Simulation summary

According to HSE06, trigonal Ga$_{3}$In$_{3}$Lu$_{2}$N$_{8}$ (P3m1) (on the lattice of Sc2In3Ga3N8) has an avg. NN distance r$_{NN}$ of 2.021 Å and an average distance from the Lu site to its 4 nearest neighbors of 2.127 Å.
According to GGA-PBEsol, tetragonal In$_{3}$NAs$_{2}$ (I$\bar{4}$m2) has an average volume per atom of 23.2 A^3/atom.
At the r²SCAN level, rhombohedral CdMgO$_{2}$ (R3m) shows a ΔE (vs. R$\bar{3}$m phase) of 96.64 meV atom⁻¹.
At the GGA-PBEsol level, rhombohedral NaNCO (R3m) (remark: without LO-TO splitting) shows an ω$_{max}$(Γ) of 2268 cm⁻¹.
At the mTASK level, rhombohedral Al$_{3}$InP$_{2}$Sb$_{2}$ (R3m) shows a hole conductivity effective mass (directional harmonic mean) of 0.283 m₀.
According to HSE06, tetragonal La$_{2}$SrS$_{2}$H$_{4}$ (I4/mmm) (remark: without LO-TO splitting) has an ω$_{max}$(Γ) of 1059 cm⁻¹.
According to GGA-PBEsol, BaSrRhGe (R3m) has a C$_{13}$ of 6.02 GPa, a C$_{33}$ of 25.64 GPa, a C$_{44}$ of 2.70 GPa, a directionally averaged bare plasma frequency of 3.109 eV, a Drude ħω_p (ab-plane component) of 3.718 eV and an intraband plasma frequency ω$_{p}$ (E ∥ c) of 1.159 eV.
At the r²SCAN level, tetragonal Ir$_{2}$ZrHfAs$_{2}$ (P$\bar{4}$m2) shows an E$_{f}$ of -1.04 eV per atom.
According to MS0, cubic GaRh$_{3}$ (Pm$\bar{3}$m) has an electronic DOS in a window of about ±0.2 eV centered on the Fermi energy of 0.913 states/eV per atom and a mean Fermi velocity ⟨v$_{F}$⟩ of 3.290 10⁵ m/s.
At the LAK level, CuAg2C3N3S3 (Cm) (remark: doubtful: it includes the strain energy of another functional's geometry) shows a formation energy referenced to the R3m phases of CuCNS and AgCNS of 2.526 meV atom⁻¹.
At the vdW-DF2 level, tetragonal Zn$_{3}$AuCa (I4mm) shows an E$_{f}$ of -0.48 eV per atom.
At the GGA-PBEsol level, SrSn2Te3 (P-3m1) shows a calculated direct band gap of 0.561 eV.
At the BEEF-vdW level, tetragonal Mg$_{2}$Na$_{2}$SbAs (P4/nmm) (2 + 2 superlattice) shows an E$_{f}$ of -0.55 eV per atom.
According to PET-OMAD-S (machine-learned potential), Be3HgS4 (P-43m) has a bulk modulus B$_{0}$ of 86 GPa.
At the r2SCAN+D3(BJ)-ATM level, Na3H2F (I4/mmm) shows a highest Gamma-point phonon wavenumber of the calculated cell of 938.3 cm⁻¹.
At the HISS level, Cu2ZnBr4 (P-42m) (at 1.5 GPa) (remark: without LO-TO splitting) shows an ω$_{max}$(Γ) of 220 cm⁻¹.
At the LDA level, cubic Co$_{4}$ZrHf (F$\bar{4}$3m) shows a softest optical mode frequency at q = 0 (negative if unstable) of 103.9 cm⁻¹.
According to r²SCAN, Cd4ZnS4Se (R3m) (+3.6% biaxial strain in the (0001) plane) has a softest optical mode frequency at q = 0 (negative if unstable) of 30.25 cm⁻¹, an ε$_{∞}$ (isotropic average) of 5.778 and a n$_{∞}$ (orientational average) of 2.404.
According to r²SCAN, AgGaSnS4 (I-4) has a cell length a of 5.775 Å, a c-axis length of 10.19 Å, a mass per unit volume of 4.148 g/cm3 and an avg. NN distance r$_{NN}$ of 2.343 Å.
At the PBEsol+DMFT level, rhombohedral NiFeO$_{3}$ (R$\bar{3}$) shows a max. long-lived d moment (PM state) of 3.925 μ_B and a largest equal-time local magnetic moment of any d shell of 4.058 μ_B.
At the r²SCAN level, Au2Ag3In (P-6m2) shows a cell length a of 3.012 Å, a c-axis length of 13.99 Å, a mass per unit volume of 12.57 g/cm3 and an avg. NN distance r$_{NN}$ of 2.894 Å.
At the LDA level, hexagonal RhRu$_{2}$ (P$\bar{6}$m2) shows an electronic DOS in a window of about ±0.2 eV centered on the Fermi energy of 0.953 states/eV per atom.
At the PET-MAD-S 1.6 (machine-learned potential) level, monoclinic InSc$_{2}$Y$_{3}$N$_{6}$ (C2/m) shows a modulus of rigidity (Hill average) of 115.4 GPa, an E$_{VRH}$ of 281.5 GPa, a Poisson's ratio (Voigt–Reuss–Hill average) of 0.220, a polycrystalline longitudinal sound velocity of 7.458 km s⁻¹, a S-wave velocity of the polycrystalline material of 4.470 km s⁻¹ and a Debye temperature from elastic wave velocities of 621.3 K.
At the GGA-PBEsol level, orthorhombic Ga$_{3}$PAsSb (Imm2) (remark: without LO-TO splitting) shows an ω$_{max}$(Γ) of 332 cm⁻¹.
At the PET-OMAD-S (machine-learned potential) level, cubic RuBa$_{2}$H$_{6}$ (Fm$\bar{3}$m) shows a polycrystalline longitudinal sound velocity of 3.694 km s⁻¹, a S-wave velocity of the polycrystalline material of 1.991 km s⁻¹ and a Debye temperature from elastic wave velocities of 274.8 K.
At the GGA-PBEsol level, Ga3As2Sb (Cmc21) (remark: without LO-TO splitting) shows an ω$_{max}$(Γ) of 256 cm⁻¹.
At the GGA-PBEsol level, cubic BNbO$_{4}$ (F$\bar{4}$3m) shows a softest optical mode frequency at q = 0 (negative if unstable) of 36.23 cm⁻¹, an ε$_{∞}$ (isotropic average) of 2.833, a n$_{∞}$ (orientational average) of 1.683 and a Δn (n$_{e}$ − n$_{o}$) of 0.000.
According to LDA, Al2GaB2P5 (Cm) (+4.5% uniaxial strain along [010]) has a strain-induced change in total energy of 17.06 meV atom⁻¹ and a uniaxial stress (tension positive) of 7.302 GPa.
According to r²SCAN, hexagonal AlPdZr (P6$_{3}$/mmc) (on the lattice of ZrNiAl) has a ρ$_{ph}$(300 K) in the ab plane of 33.63 μΩ·cm, a ρ$_{c}$ (phonon-limited, 300 K) of 16.48 μΩ·cm, a λ$_{ep}$ of 0.490 and an electron MFP at 300 K of 6.089 nm.
As measured, CoPtO2 (R-3m) has a highest zone-centre phonon of 728 cm⁻¹ (delafossite, A1g, highest of Raman-active modes only, Raman scattering). At the GGA-PBEsol level, rhombohedral CoPtO$_{2}$ (R$\bar{3}$m) (remark: without LO-TO splitting) shows an ω$_{max}$(Γ) of 707 cm⁻¹.
At the LDA level, orthorhombic scandium monogermanide (Pnma) (remark: doubtful: it includes the strain energy of another functional's geometry) shows an E$_{f}$ of -0.91 eV per atom.
According to MACE-MPA-0 (machine-learned potential), monoclinic BiLaO$_{2}$Se (P2$_{1}$/m) (-1.5% uniaxial strain along [001]) has an average volume per atom of 21.3 A^3/atom.